Calculated properties

1. orthorhombic CaNdAlO4 (Cmcm): HSE (remark: 4f levels left out) computed band gap Eg 4.69 eV
2. orthorhombic NaB13C2 (Imma): r²SCAN formation energy -0.19 eV atom⁻¹